Compound, Method, Remark, Rate per path of descending the step by exchange (25 °C) [s⁻¹], Rate per path of descending the step by exchange (100 °C) [s⁻¹], Rate per path of descending the step by exchange (250 °C) [s⁻¹], Rate per path of descending the step by exchange (400 °C) [s⁻¹]
isolated Hf adatom at the B-type step (triangular microfacet) on Ag(111), transition-state theory on r²SCAN+rVV10, "this method missed its lab check on barriers; a lower route may have been missed; the adatom is metastable, as it's lower once it enters or rearranges the surface; the prefactor is assumed, and may be tenfold off; only a scale, as the barrier is under 3 kT", 1.2e+11, 1.9e+11, 3.4e+11, 4.6e+11